{"compound": "rutile tin(IV) oxide", "space_group": "No. 136", "system": "tin–oxygen divacancy (V_Sn–V_O), charge -1, spin 1/2, about C1 symmetry, nucleus: Sn with 6 O at 1.97 to 2.10 Å, 5.04 Å from the atom with the most spin", "method": "DD-PBE0 on HSE06 geometries", "net spin on the atom (in its Voronoi cell) [electrons]": 0.000}
{"compound": "diamond cubic Si", "space_group": "Fd-3m", "system": "Be on Si's site, charge -1, spin 1/2, about C3v symmetry, nucleus: Si with 4 Si at 2.36 to 2.38 Å, 5.77 Å from the atom with the most spin, mean of 3 alike", "method": "PBEsol on HSE06 geometries", "remark": "probably depends on the cell's size", "net spin on the atom (in its Voronoi cell) [electrons]": 0.025}
{"compound": "monoclinic HfO2", "space_group": "P21/c", "system": "Fe on Hf's site, charge +1, spin 5/2, about C1 symmetry, nucleus: Fe with 6 O at 1.80 to 2.21 Å, part of the defect and with the most spin", "method": "r2SCAN on HSE06 geometries", "net spin on the atom (in its Voronoi cell) [electrons]": 3.490}
{"compound": "4H-carborundum", "system": "O–C defect pair (O_i–C_i), 4H polytype, charge +1, spin 1/2, about Cs symmetry, nucleus: Si with 3 C at 1.72 to 1.79 Å and 1 O at 1.74 Å, 1.72 Å from the atom with the most spin", "method": "DD-PBE0 on HSE06 geometries", "net spin on the atom (in its Voronoi cell) [electrons]": 0.015}
{"compound": "low quartz (silicon(IV) oxide)", "system": "O–O defect pair (O_i–O_i), charge 0, spin 1, about C1 symmetry, nucleus: Si with 4 O at 1.60 to 1.62 Å, 2.82 Å from the atom with the most spin", "method": "DD-PBE0 on HSE06 geometries", "net spin on the atom (in its Voronoi cell) [electrons]": 0.000}
{"compound": "β-Si3N4", "space_group": "P63/m", "system": "P on N's site, charge -1, spin 1/2, on the N site with 3 Si at a mean 1.74 Å, about C1 symmetry, nucleus: Si with 4 N at 1.71 to 1.73 Å, 4.77 Å from the atom with the most spin", "method": "DD-PBE0 on HSE06 geometries", "remark": "this charge is never the stable one", "net spin on the atom (in its Voronoi cell) [electrons]": 0.018}